formula  case  theory  remark  result
atomic N adsorbed on Ir(111) precovered with 2.5 Me-amd per nm²  1.61 nm² cell, Me-amd: N,N'-dimethylacetamidinate  optB88-vdW//rev-vdW-DF2  the same calculation in rev-vdW-DF2 missed its lab check on clean surfaces  energy of formation from NH3(g) and H2(g) 0.49 eV
layered hexagonal (held flat) AlN with Hf on 6.25% of the cation sites and compensating vacancies on 2.08% of the cation sites  clamped to the wurtzite phase's (0001) plane at +3% biaxial strain, one quasi-random Al44Hf3N48 cell  r2SCAN+rVV10  -  average Bader charge of Al 2.52 e; average Bader charge of Hf 2.34 e; average Bader charge of N -2.46 e
V_Si near the interface of SiO2 on polar 4H-SiC surfaces (interface model 3)  5.8 Å into the 4H-SiC from interface 1, the Si face, (0001), of 4H-SiC against SiO2, at a site bonded to 4 C, Fermi level at the VBM of 4H-SiC, against Si  HSE06  one site in one model; not checked against measurements  formation energy of the defect with charge q = -1 9.49 eV; formation energy of the defect with charge q = -2 11.99 eV; formation energy of the defect with charge q = -3 14.89 eV; formation energy of the defect with charge q = -4 18.37 eV
interface-adjacent O vacancy for o-Hf0.5Zr0.5O2(100) on a-SiO2  1.8 Å into the orthorhombic Hf0.5Zr0.5O2 from interface 2, total charge 0, reaction: the O vacancy + H2 → 2 H on its cations  r2SCAN  one path at one site in one model; the start was held apart, and is no minimum; the H2 is bound to the site; a doubtful saddle; no saddle lies above both ends; the products have a lower arrangement; the end differs between HSE06 and r2SCAN; only H's modes are counted; not checked against measurements  ZPE correction to the forward barrier (H) 0.000 eV; ΔZPE of the forward barrier for D 0.000 eV; ΔZPE‡_rev (H) 0.010 eV; ΔZPE of the reverse barrier with deuterium 0.007 eV; zero-point energy correction to the reaction energy, with hydrogen -0.010 eV; reaction ZPE change, products minus reactants, with D -0.007 eV
abstraction Ga(CH3)3(g) + NH2(g) → Ga(CH2)(CH3)2(g) + NH3(g)  -  transition-state theory with Eckart tunneling on PW6B95-D3(BJ)//ωB97X-D3(BJ)  -  log10 rate constant (cm3 molecule-1 s-1, 100 °C, high-P limit) -15.5; log10 rate constant (cm3 molecule-1 s-1, 200 °C, high-P limit) -15.1; log10 rate constant (cm3 molecule-1 s-1, 300 °C, high-P limit) -14.7; log10 rate constant (cm3 molecule-1 s-1, 400 °C, high-P limit) -14.4
rhombohedral LaAlO3  tungsten interstitial  r2SCAN  -  Bader charge of the W atom in charge state +2 1.55 e; Bader charge of the W atom in charge state -1 0.60 e
gallium silicate wet-etch step in which aqueous OH⁻ cleaves the Ga–O bond of the model cluster [Ga(OH)3-OSi(OH)3]⁻  microsolvated by 3 additional H2O, c(etchant) = 1 mol/L, bond hydrolysis  ωB97M-V/SMD//B3LYP-D4  this method missed its lab check; continuum solvation is poor at so high a charge; the metal has fewer neighbors than in many solids, so may react far more easily than its film; the metal may hold too few waters; ωB97M-V's barriers on metals are below measured ones; forms with a further bridge, which can be much lower, were left out  electronic part (gas phase) of the Gibbs activation barrier at 25 °C 45.9 kJ mol⁻¹; implicit solvation term in ΔG‡ (25 °C) -16.3 kJ mol⁻¹; zero-point vibrational energy (ZPVE) contribution to the Gibbs energy of activation at 25 °C -4.3 kJ mol⁻¹; thermal enthalpy contribution to the Gibbs free energy of activation at 25 °C -1.1 kJ mol⁻¹; entropic contribution (−TΔS‡) to the Gibbs free energy of activation at 25 °C 5.1 kJ mol⁻¹
SnO2(110) (rutile), hydroxylated, with 4.7 terminal OH/nm² and 4.7 bridging OH/nm²  Zn atom (bonded to 5 O and Sn of the surface) of the adsorbed product of the step O-H* + O-ZnEt* → (O)2Zn* + C2H6 (earlier: ZnEt2 binds at O-H and loses Et as C2H6), θ = 0.78 nm⁻²  r2SCAN ΔSCF on r2SCAN+rVV10 geometries  not checked against measurements; the product may have lower forms  ΔEB(Zn 2p3/2) relative to Zn bonded to 2 C in gas-phase DEZ -0.55 eV; initial-state part of the Zn 2p3/2 shift (relative to Zn bonded to 2 C in gaseous ZnEt2) -0.19 eV; final-state (screening) part of the Zn 2p3/2 shift (relative to Zn bonded to 2 C in gaseous ZnEt2) -0.36 eV
ferroelectric orthorhombic HfO2  strontium-yttrium pair (Sr_Hf–Y_Hf), charge-state-specific ground-state geometry  HSE06  the pair may not be bound; not checked against measurements  change in charged-state formation energy at EF = VBM, q = -3, hydrostatic ΔV/V = -1.5% 500 meV; change in charged-state formation energy at EF = VBM, q = -3, hydrostatic ΔV/V = +1.5% -474 meV; strain-induced shift in formation energy under -2% in-plane biaxial strain on (001), q = -3, EF = E_VBM 755 meV; strain-induced shift in formation energy under +2% in-plane biaxial strain on (001), q = -3, EF = E_VBM -782 meV; strain-induced shift in formation energy for charge state q = -3 with EF at the valence band maximum, uniaxial stress along [100], ε = -1% 58 meV; strain-induced shift in formation energy for charge state q = -3 with EF at the valence band maximum, uniaxial stress along [100], ε = +1% -54 meV
reaction Ru(dmbd)(CO)3* → Ru(dmbd)(CO)2* + CO* on Al-terminated RuAl(100) precovered with 1.2 dmbd per nm²  1.61 nm² cell, dmbd: 2,3-dimethylbutadiene  harmonic transition-state theory on RPBE//rev-vdW-DF2  the barrier may be far too high, as the path may not begin at the reactant's lowest pose; the saddle has no imaginary mode on a rigid slab; any barrier to entering the layer is left out; may be too fast, as any rise to the separated fragments isn't counted  log10 of the probability of reaction per impinging gas molecule at 300 °C, provided the layer does not block it -23.6
palladium interstitial in amorphous HfO2  in charge state -1, EF = (E_VBM + E_CBM)/2, averaged over the most favourable site per cell  DD-PBE0 on r2SCAN geometries  not checked against measurements; a learned potential made the glass; an electronic state is unsure; the glass settled further in some cells  insertion energy relative to an isolated Pd atom 0.28 eV
the reaction CH2CHCH* → CHCHCH* + H* on Ni/Si-terminated NiSi(010) (axes b < a < c)  -  harmonic transition-state theory on r2SCAN+rVV10//rev-vdW-DF2  the same calculation in rev-vdW-DF2 missed its lab check on barriers  log10 k_fwd (s⁻¹) at 200 °C 3.4; log10 k_fwd (s⁻¹) at 300 °C 5.2; log10 k_fwd (s⁻¹) at 400 °C 6.5; log10 kb (s⁻¹ per site, unit coverages) at 300 °C 4.8
antiferrodistortive SrTiO3  titanium-site manganese, N↑ − N↓ equivalent to 3 μB at q = 0 and 4 μB at q = -1  HISS  depends on the cell's size; may include a distortion of the host itself; this method missed its lab check  ε(0/1−) − Ev 2.22 eV; Ec − ε(0/1−) 1.84 eV
Si(110), with one H on each top Si atom  etch step (*Si)(*SiH)2Si• + BCl3(g) → (*Si)(*SiH)2SiCl + BCl2(g) (the dangling bond taking Cl from BCl3), 1.25 nm² cell  rev-vdW-DF2//r2SCAN+rVV10  r2SCAN+rVV10 missed its lab check on barriers; semilocal DFT tends to lower or remove radicals' barriers  intrinsic activation barrier (referenced to the adsorbed reactants) 0.96 eV; ΔE‡ measured from the separated reactants 0.64 eV; reverse barrier from the adsorbed products 0.04 eV; largest forward energy span between any two states of the reaction profile, including desorption 1.18 eV
Co(CH3CH(CH3)NCHCNCH(CH3)CH3)(iPr-dad) adsorbed on Co/Si-terminated CoSi2(110)  iPr-dad: 1,4-diisopropyl-1,4-diazabutadiene  r2SCAN+rVV10//rev-vdW-DF2  the same calculation in rev-vdW-DF2 missed its lab check  formation energy referenced to solid Co and gas-phase CH4, NH3 and H2 14.39 eV
gaseous Ru(EtCp)Et(CO)  name: carbonyl(ethyl)(ethylcyclopentadienyl)ruthenium  binary-encounter-Bethe (BEB) theory on G0W0 levels//ωB97X-D3(BJ)  not checked against measurements  electron-impact ionisation rate coefficient for Maxwellian electrons at kT = 2 eV 1.8e-15 m³/s; electron-impact ionisation rate coefficient for Maxwellian electrons at kT = 3 eV 1e-14 m³/s; electron-impact ionisation rate coefficient for Maxwellian electrons at kT = 5 eV 5.6e-14 m³/s; electron-impact ionisation rate coefficient for Maxwellian electrons at kT = 10 eV 2.6e-13 m³/s